Computed values

[HSE06+D3(BJ)] HfZrSe3Te (P3m1): average DOS within approximately ±0.2 eV of the Fermi level = 0.113 states/eV per atom
[r2SCAN] CuAgB2S2Se2 (No. 5), -1.6% biaxial strain in the (010) plane: longest B bond length in the first coordination shell = 2.102 angstrom, out-of-plane strain ε⊥ for the (010) orientation = 2.052 %
[AM05] NaGeAs (No. 160) (remark: doubtful: it includes the strain energy of another functional's geometry): formation enthalpy = -0.26 eV per atom
[r2SCAN] VFeRhPt (Pmmm), -0.5% uniaxial strain along [001] (remark: doubtful): mean atomic volume = 13.6 Å^3/atom
[PET-MAD-S 1.6 (machine-learned potential)] TaMo2Pt (Ama2): polycrystalline shear modulus in the Voigt-Reuss-Hill approximation = 79.76 GPa, VRH Young's modulus = 212.1 GPa, VRH Poisson's ratio = 0.329, polycrystalline longitudinal elastic wave velocity vl = 4.614 km s⁻¹, shear sound speed (polycrystalline) = 2.327 km s⁻¹, Debye temperature from elastic constants = 308.2 K
[HSE06] LaEuPo2 (No. 123) (remark: without LO-TO splitting): maximum zone-center phonon frequency (no LO-TO splitting) = 121 1/cm
[PBEsol] Mg2RhAl2In (No. 12) (remark: doubtful: the cell and its end members may not have kept one structure): Mg2RhAl3–Mg2RhIn3 mixing energy (R-3m endmembers as reference) = 19.47 meV/atom
[HSE06+D3(BJ)] CaCd3F4Cl4 (No. 6): formation enthalpy = -2.21 eV per atom
[r2SCAN] Ba2CaS3 (No. 164): elastic constant C33 = 83.07 GPa, elastic constant C44 = 37.19 GPa, VRH Poisson's ratio = 0.254, polycrystalline longitudinal elastic wave velocity vl = 4.764 km s⁻¹, shear sound speed (polycrystalline) = 2.735 km s⁻¹, Debye temperature from elastic constants = 292.4 K
[r2SCAN] Ca2AuO2Br (No. 166), -1.5% biaxial strain in the (0001) plane: strain energy per atom = 3.657 meV/atom, average in-plane stress (σxx + σyy)/2 (tensile > 0) = -2.010 GPa
[PBEsol] K3Au3P2 (R-3m) (remark: doubtful): average electron effective mass = 0.27 m_e
[r²SCAN+D3(BJ)-ATM] LaPtBr (No. 164): mean atomic volume = 29.6 Å^3/atom